First-principles data

Sr2ZrRuO6 (I4/m), -2.4% biaxial strain in the (100) plane; MACE-MPA-0 (machine-learned potential); volume: 13 Å3/atom